transition-state theory on optB88-vdW//r2SCAN+rVV10 (no better than guessing on published processes) predicts that the initial uptake of hydridodimethylaluminium with no inhibitor on bare Cu(111) versus methylated amorphous SiO2 (a model of SiOCH), with 2.8 Si-CH3 and 1.4 OH per nm² (precursor at 10 Pa) (remark: r2SCAN+rVV10 missed its lab check on sticking probabilities; first steps on ideal surfaces, not a film's selectivity; one patch of a glass that a learned potential made; the slab may have a lower form; this approach missed its lab check on selectivity; uptake on Cu(111) may be too high) has a log10 of the relative uptake rate on Cu(111) versus SiOCH at 150 °C of 0.0, a log10 of the relative uptake rate on Cu(111) versus SiOCH at 250 °C of 0.0 and a log10 of the relative uptake rate on Cu(111) versus SiOCH at 350 °C of 0.0.